When Al(CH3)2Br adsorbed on Mo(111) is calculated with detailed balance with unit sticking on RPBE//rev-vdW-DF2 (remark: the same calculation in rev-vdW-DF2 missed its lab check on binding energies), the log10 of the thermal desorption rate constant k<sub>des</sub> in s⁻¹ at 200 °C is -4.1, the log10 of the thermal desorption rate constant k<sub>des</sub> in s⁻¹ at 300 °C is -0.2 and the log10 of the thermal desorption rate constant k<sub>des</sub> in s⁻¹ at 400 °C is 2.6.